Computed values

Compound & Symmetry & Method & Refractive index at 589 nm (at 23° from a) & Refractive index at 589 nm (at 24° from c) & Refractive index at 589 nm (along b) \\
\hline
monoclinic RaSn$_{3}$S$_{4}$ & Pm, No. 6 & r²SCAN+rVV10 shifted to the HSE06 gap & 3.35 & 3.53 & 4.12 \\